{"compound": "monoclinic SrSbO3", "space_group": "C2/m", "system": "keeping the SrBiO3 lattice", "method": "DFT-r2SCAN", "median energy of the optical transitions [eV]": 5.685}
{"compound": "Ga5H9", "space_group": "I4mm", "method": "DFT (LDA)", "median energy of the optical transitions [eV]": 4.033}
{"compound": "cubic Fr2TeCl6", "space_group": "Fm-3m", "system": "+2.4% biaxial strain parallel to (110), zero out-of-plane strain", "method": "DFT-PBEsol", "median energy of the optical transitions [eV]": 6.469, "energy relative to the unstrained cell [meV/atom]": 2.069, "mean in-plane stress, positive in tension [GPa]": 0.505}
{"compound": "hexagonal Sc2O3 (scandium(III) oxide)", "space_group": "P6_3mc", "system": "external pressure of 12 GPa", "method": "DFT-r2SCAN", "median energy of the optical transitions [eV]": 7.723}
{"compound": "GeCl3", "space_group": "R-3", "method": "G0W0+BSE", "median energy of the optical transitions [eV]": 10.96}
{"compound": "tetragonal CuGa4AlTe8", "space_group": "P-42m", "system": "uniaxial [001] strain of -1.5%", "method": "DFT-r2SCAN", "median energy of the optical transitions [eV]": 3.869, "energy relative to the unstrained cell [meV/atom]": 0.913, "uniaxial stress, positive in tension [GPa]": -0.620}
{"compound": "cubic Sr2HgGe", "space_group": "Fm-3m", "method": "HSEsol", "median energy of the optical transitions [eV]": 0.658}
{"compound": "SbOCl", "space_group": "P4/nmm", "system": "on the lattice of SbOBr", "method": "r2SCAN+D4", "median energy of the optical transitions [eV]": 5.951}
{"compound": "triclinic BaSc2Te4O12", "space_group": "P-1", "system": "uniaxially strained by -3.6% along [100], zero transverse strain", "method": "DFT-PBEsol", "median energy of the optical transitions [eV]": 6.811, "energy relative to the unstrained cell [meV/atom]": 8.018, "uniaxial stress, positive in tension [GPa]": -4.046}
{"compound": "orthorhombic SnTe (tin monotelluride)", "space_group": "Pnma", "method": "OFR2", "median energy of the optical transitions [eV]": 2.256}
{"compound": "triclinic Pb5GeO8", "space_group": "P-1", "system": "keeping the SnPb5O8 lattice", "method": "LAK", "median energy of the optical transitions [eV]": 5.509}
{"compound": "rhombohedral CdZn3O4", "space_group": "R-3m", "system": "-1% isotropic strain within the (0001) plane", "method": "DFT-r2SCAN", "median energy of the optical transitions [eV]": 7.773, "energy relative to the unstrained cell [meV/atom]": 2.234, "mean in-plane stress, positive in tension [GPa]": -3.181}
{"compound": "AgBC4N4", "space_group": "P-43m", "system": "-1.6% biaxial strain in the (001) plane", "method": "DFT-PBEsol", "median energy of the optical transitions [eV]": 7.557, "energy relative to the unstrained cell [meV/atom]": 0.472, "mean in-plane stress, positive in tension [GPa]": -0.217}
{"compound": "monoclinic Ga5P3As2", "space_group": "C2", "method": "HSE06+BSE", "median energy of the optical transitions [eV]": 4.385}
{"compound": "triclinic ZnGa2S2TeSe", "space_group": "P1", "system": "uniaxial [001] strain of -0.8%", "method": "SCAN+rVV10", "median energy of the optical transitions [eV]": 5.401}
{"compound": "tetragonal Zr2Pd2InP", "space_group": "I-42d", "system": "+2.25% biaxial strain parallel to (100), zero out-of-plane strain", "method": "DFT-PBEsol", "median energy of the optical transitions [eV]": 2.293, "energy relative to the unstrained cell [meV/atom]": 17.35, "mean in-plane stress, positive in tension [GPa]": 6.088}
{"compound": "BaYbCu2Se2F2", "space_group": "P4mm", "method": "DFT-PBEsol", "median energy of the optical transitions [eV]": 5.101}
{"compound": "tetragonal Ca5Bi2O2", "space_group": "P4/mmm", "system": "+2.4% isotropic strain within the (001) plane", "method": "SOGGA11", "median energy of the optical transitions [eV]": 3.773, "energy relative to the unstrained cell [meV/atom]": 7.606, "mean in-plane stress, positive in tension [GPa]": 2.185}
{"compound": "cubic KBaHgSb", "space_group": "P-43m", "method": "DFT-PBEsol", "median energy of the optical transitions [eV]": 1.730, "energy relative to the F-43m order [meV/atom]": 12.52, "hole mass (harmonic mean over directions) [m_e]": 0.316}
{"compound": "orthorhombic Ag2HgSnS2Te2", "space_group": "Aem2", "method": "DFT-r2SCAN", "median energy of the optical transitions [eV]": 3.234}
{"compound": "rhombohedral KBiSn2O6", "space_group": "R3", "system": "keeping the KBiTi2O6 lattice", "method": "HSE06+BSE", "median energy of the optical transitions [eV]": 7.492}
{"compound": "cubic LiNbCoAl", "space_group": "F-43m", "system": "uniaxial [110] strain of -1.6%", "method": "HSE06+BSE", "median energy of the optical transitions [eV]": 2.605}
{"compound": "orthorhombic B4BiAsSb2", "space_group": "Amm2", "system": "-1.6% isotropic strain within the (001) plane", "method": "DFT (LDA)", "median energy of the optical transitions [eV]": 4.618}
{"compound": "triclinic Cu2ZnSiTe4", "space_group": "P1", "method": "PBE0", "median energy of the optical transitions [eV]": 5.174}